ScIn2AlGa2N6 in Cm
functional: r2SCAN0
calculated energy band gap: 3.22 eV

La3YO6 in Pm
functional: HSE06
calculated energy band gap: 5.34 eV